formula  system  theory  remark  anharmonic wavenumber (Morse estimate) [cm-1]
β-Si3N4(0001) functionalized with NH2 at 6.0/nm² and NH at 6.0/nm²  band of the symmetric N-H stretch of weakly hydrogen-bonded NH2 bonded to Si (one mode per cell) at the reacting site before the step N-H* + B2H6 → N-B2H5* + H2, 1.5 nm² cell  r2SCAN+rVV10  such values missed their lab check in r2SCAN+rVV10; rough for a hydrogen-bonded group  3340
hydroxylated m-HfO2(-111) with 2.3 terminal and 2.3 bridging OH groups per nm²  band of the O-H stretch of hydrogen-bonded OH bonded to two Hf (the higher in wavenumber of 2 such; one mode per cell) at the reacting site after the step O-H* + Si(nPr)Cl3 → O-Si(nPr)Cl2* + HCl, 1.3 nm² cell  r2SCAN+rVV10  such values missed their lab check in r2SCAN+rVV10; the product may have lower forms; rough for a hydrogen-bonded group  3160
GaN(10-10) with NH2 and H coadsorbed one per site on all first-layer Ga and N atoms respectively  band of the antisymmetric N-H stretch of weakly hydrogen-bonded NH2 bonded to Ga (one mode per cell) at the reacting site after the step N-H* + HfCl4 → N-HfCl3* + HCl, 1.0 nm² cell  r2SCAN+rVV10  the product may have lower forms; rough for a hydrogen-bonded group  3367
SiO2(101) (α-cristobalite, 4.9 single silanols/nm²)  band of the O-H stretch of weakly hydrogen-bonded OH bonded to Si (the higher in wavenumber of 2 such; one mode per cell) at the reacting site after the step O-Ru(C5H5)* + H2O + H2O → O-Ru(OH)* + CpH + H2O (earlier: RuCp2 binds at O-H and loses Cp as CpH), 1.6 nm² cell  r2SCAN+rVV10  such values missed their lab check in r2SCAN+rVV10; the product may have lower forms; rough for a hydrogen-bonded group  3566
a-InGaZnO4 (6.9 OH/nm²)  band of the O-H stretch of hydrogen-bonded OH bonded to Ga and In (the lower in wavenumber of 2 such; one mode per cell) at the reacting site before the step O-H* + O-SiH2(NEt2)* → (O)2SiH2* + HNEt2 (earlier: SiH2(NEt2)2 binds at O-H and loses NEt2 as HNEt2), 1.2 nm² cell  r2SCAN+rVV10  such values missed their lab check in r2SCAN+rVV10; one small patch, and a learned potential made the glass; rough for a hydrogen-bonded group  2969